Simulation summary

compound	space group	system	theory	remark	result	expt.
Ga₄Al₂P₃Sb₃	No. 25	-	LDA	doubtful: the gap is so narrow that the bands may be inverted	hole mass (harmonic mean over directions) 0.122 m_e	-
lanthanum lutetium aluminum oxide LaLuAl₂O₆	No. 155	+3% biaxial strain in the (0001) plane, other dimensions held	PBE+D3(BJ)	-	hole mass (harmonic mean over directions) 0.923 m_e	-
InGa₂P₂As	No. 156	at 6 GPa	PBEsol	-	hole mass (harmonic mean over directions) 0.174 m_e	-
CdZn₂S₂Se	No. 44	on the lattice of MgZn2S2Se	PBEsol	-	hole mass (harmonic mean over directions) 0.316 m_e	-
3R-GaSe	-	-2% biaxial strain in the (0001) plane	r²SCAN+D3(BJ)	-	hole mass (harmonic mean over directions) 0.349 m_e; energy relative to the unstrained cell 8.436 meV/atom; mean in-plane stress, positive in tension -2.763 GPa	GaSe (phase not stated): hole mass 0.5 m_e (density-of-states, approximate value, p-type, Hall constant)
Mg2Hg3Te5	Imm2	+0.75% shear strain between [100] and [010]	LDA	-	hole mass (harmonic mean over directions) 0.086 m_e	-
CdZnS2	P3m1	+2% uniaxial strain along [0001]	PBE+D3+U	-	hole mass (harmonic mean over directions) 0.517 m_e	-
Li₂AsPS₆	No. 8	-	GLLB-SC	-	hole mass (harmonic mean over directions) 1.322 m_e	-